DFT results

formula, space group, system, method, remark, result, expt.
Na2TiO3, Cmc21, -, DFT (r2SCAN), -, formation energy per atom -2.6 eV/atom, Na2TiO3 (phase not stated): formation enthalpy = -380 kcal/mol (298 K)
KCrP2S7, C2, -, DFT (PBE), -, site magnetic moment (max.) 2.60 Bohr magnetons; μ_0M_s 0.00 T; energy gain of the FM state over the most stable alternative spin configuration -9 meV per magnetic atom, -
Na4CuMn5O10, P-1, -, r²SCAN+U, -, calculated direct band gap 0.74 eV, -
SnGeS2, R3m, -, hybrid DFT (HSE06), -, calculated energy band gap 0.3 eV, -
K3BAs2, C2/c, -, r²SCAN+rVV10, -, volume per atom 30 Å3/atom, -
ZrTi5Be2N2, Amm2, -, DFT (r2SCAN), -, rigidity modulus 108 GPa; Young's modulus (Y) 263 GPa, -
CsPt2O3, P-3m1, -, r²SCAN+rVV10, -, volumetric mass density 8.81 g cm⁻³; decomposition energy ΔE_d (compound minus competing phases) 21 meV/atom; cohesive energy of the solid 4.48 eV/atom, -
BaCaCu3O5, Cmmm, -, DFT (r2SCAN), -, net spin moment 0.0 Bohr magnetons per atom, -
Sr5CuF12, Amm2, -, DFT (r2SCAN), -, formation energy per atom -3.8 eV/atom, -
KFeBr4, I-4, -, r²SCAN+U, -, volumetric mass density 3.23 g cm⁻³, -
Ag2Hg(CN)4, P1, -, r²SCAN+rVV10, -, net spin moment 0.0 Bohr magnetons per atom, -
Co2NiB3, Cmcm, -, DFT (r2SCAN), the magnetic order is undecided, site magnetic moment (max.) 0.39 Bohr magnetons; μ_0M_s 0.00 T; magnitude of the spin polarization at the Fermi level 0.0 %; energy gain of the FM state over the most stable alternative spin configuration -3 meV per magnetic atom, -
RbPtPb3, P63/mmc, -, r²SCAN+rVV10, -, B_0 25 GPa, -
Ca5SnBr6, C2/m, -, hybrid DFT (HSE06), -, calculated direct band gap 1.85 eV, -
Rb3AuHg2Pb2, C2/m, -, hybrid DFT (HSE06), -, calculated energy band gap 0.3 eV, -
Mn4O7, P-1, "double counting: following, kelvin: 600", "PBEsol+DMFT at 600 K, paramagnetic", -, DMFT band gap in the paramagnetic phase 0.9 eV; maximum single-axis long-lived local moment of the paramagnetic phase from DMFT 3.9 Bohr magnetons; maximum DMFT instantaneous local moment √⟨m_z²⟩ 3.95 Bohr magnetons, -
V4Os2BeGa, Pm, -, DFT (r2SCAN), -, formation energy per atom -0.3 eV/atom, -
ZrTaN, P4/nmm, -, DFT (r2SCAN), -, net spin moment 0.0 Bohr magnetons per atom, -
FeSeS, Pmn21, -, DFT (r2SCAN), -, volume per atom 15 Å3/atom, -
Zr5Be2C5, R-3m, -, DFT (r2SCAN), -, net spin moment 0.0 Bohr magnetons per atom, -
K3Mn2Cl7, I4/mmm, -, r²SCAN+U, -, calculated direct band gap 4.78 eV, -
CaCoF4, I41/a, "double counting: following, kelvin: 600", PBEsol+DMFT at 600 K, -, "proportion of states on the magnetic ions at the poorer edge of the DMFT band gap, defined as 0 if the gap is absent or set by a broad band 93 %; average long-lived magnetic moment of the Co atoms from DMFT 2.9 Bohr magnetons", -
BaLaAgSe3, Cmcm, -, DFT (r2SCAN), -, calculated energy band gap 1.9 eV, -
RbGdTe4, P4/nbm, -, DFT (r2SCAN), -, volumetric mass density 5.73 g cm⁻³; decomposition energy ΔE_d (compound minus competing phases) -11 meV/atom; cohesive energy of the solid 3.41 eV/atom, -